β-HfBaP2O8; r²SCAN; electron effective mass: 0.75 m_e
ordered Mg0.5Hg0.5Te0.5Se0.5 in Cm, #8; HSE; computed band gap Eg: 1.30 eV
FeSc3O in Pm-3m, #221, biaxially strained by -1.5% in the (111) plane, cell otherwise fixed; r²SCAN; net magnetic moment μ: 0.23 μB/atom
CuRuHf2 in Fm-3m, #225; r2SCAN+SOC; average volume per atom: 16.9 Å³/atom
IrMoGeSi in Cmmm, #65; GGA-PBEsol; ρ(300 K): 24.7 μΩ·cm
Al3Cr8C in P422, #89; GGA-PBEsol; lowest ω_opt(Γ) (< 0 if imaginary): 79.57 cm⁻¹
CoSrO6Cl in P312, #149; MS2; electron effective mass: 1.07 m_e
LiTeO3F in C2/m; rVV10; electron effective mass: 0.60 m_e
ZnAlGa2Fe8 in P-1, #2; HSEsol; density of states within about 0.4 eV of the Fermi energy: 0.297 states/eV per atom; spin polarization near the Fermi level: -20.08 %; maximum site-projected spin moment: 2.838 μB; excess enthalpy over a mechanical mixture of C2/m Fe4GaAl and C2/m Fe4GaZn: -3.892 meV/atom
PtScMg in Cmcm, #63, -4.5% equibiaxial strain in (001); r²SCAN; density of states within about 0.2 eV of the Fermi energy: 0.588 states/eV per atom; strain-induced change in total energy: 44.00 meV/atom; average in-plane normal stress (+ tensile, − compressive): -8.392 GPa
AlBAs2 in R3m, -1% biaxial strain in the (0001) plane; DFT-LDA; average volume per atom: 17.4 Å³/atom
Pb2Hg3Cs2S8 in P-1, #2; GGA-PBEsol; computed band gap Eg: 0.88 eV
NiPt2Nb in I-4m2, #119; PET-OMat-S (machine-learned potential) (remark: without LO-TO splitting); maximum zone-center phonon frequency (no LO-TO splitting): 182 cm⁻¹
ScInN2 in R-3m; PET-MAD-S 1.6 (machine-learned potential); formation energy per atom: -1.08 eV/atom
ordered Ca3Mg0.5Cd1.5Ga in I4mm, #107; r2SCAN-L; density of states within about 0.4 eV of the Fermi energy: 0.609 states/eV per atom
LuBa2O3F in P4/nmm, #129; SevenNet-l3i5+D3(BJ) (machine-learned potential); elastic constant C44: 30.54 GPa; VRH Poisson's ratio: 0.295; longitudinal wave velocity of the polycrystalline aggregate: 4.423 km s⁻¹; transverse sound velocity vt of the polycrystalline aggregate: 2.384 km s⁻¹; Debye temperature ΘD from the average sound velocity: 301.7 K